Computed values

transition state for diffusion of F into the Si-terminated C54-TiSi2(111) surface, axes a < b < c, the most weakly bound atom of an adsorbed layer of 4.4 F atoms/nm² (3 per cell), with the others left on the surface, between its most stable site on the surface and that up to 2.15 Å deep; rev-vdW-DF2 (remark: the clean surface is partly reconstructed; the saddle leads to a state with another adatom moved); height h of F above the top atoms of the bare surface -1.71 Å; minimum F–Ti interatomic distance 1.98 Å; minimum F–Si interatomic distance 1.99 Å; minimum separation between this F and the remaining F adatoms 4.49 Å; q_Bader(F) -0.90 e
single F-for-Mo substitution 1.1 Å under the terminating Si plane of tetragonal MoSi2(112), structural relaxation displaces fluorine from the site; rev-vdW-DF2 (remark: metastable, as the impurity lies over 1 eV lower away from the site); height h of F above the top atoms of the bare surface -0.18 Å; off-centre displacement of the fluorine atom 1.76 Å; minimum F–Si interatomic distance 1.76 Å; q_Bader(F) -0.89 e; maximum relaxation distance of any host atom 0.74 Å
F in place of one Mo atom 4.4 Å below the Mo(110) surface, F relaxes off the site; rev-vdW-DF2; height h of F above the top atoms of the bare surface -4.41 Å; off-centre displacement of the fluorine atom 1.07 Å; minimum F–Mo interatomic distance 2.20 Å; q_Bader(F) -0.78 e; maximum relaxation distance of any host atom 0.12 Å
subsurface interstitial F under the Ni/Si-terminated NiSi(111) surface, axes b < a < c, 1.3 F atoms/nm², most stable site 2.15 to 4.3 Å deep; rev-vdW-DF2 (remark: a host atom moved far off its site); height h of F above the top atoms of the bare surface -2.42 Å; minimum F–Si interatomic distance 1.78 Å; q_Bader(F) -0.98 e